Simulation summary

Q: What does r²SCAN give for Gd2Ru2O7 (Fd-3m)?
A: The 2p-projected electron count per O site in the occupied bands is 4.9 and the mean energy of the filled oxygen 2p states measured from the valence band edge is -4.27 eV.

Task: estimate the r²SCAN result for Sr2Hg(BO3)2 (C2/m).
Answer: electron DOS effective mass 0.59 m_e, effective density of states in the conduction band at room temperature 1.1e+19 cm⁻³, energy offset of the second conduction band from the first 2.95 eV, hole effective mass m_p* 1.4 m_e, hole DOS mass m_dh 2.7 m_e and N_v at room temperature 1.1e+20 cm⁻³

Task: estimate the r²SCAN result for Ni2Cu3In (P6/mmm).
Answer: wavelength of the reflectance dip 610 nm and dip reflectance 51 %

Task: estimate the r²SCAN result for KMg2AlF8 (C2/m).
Answer: electron DOS effective mass 0.58 m_e, effective density of states in the conduction band at room temperature 1.1e+19 cm⁻³, energy offset of the second conduction band from the first 2.85 eV, hole effective mass m_p* 5.7 m_e, hole DOS mass m_dh 13 m_e and N_v at room temperature 1.2e+21 cm⁻³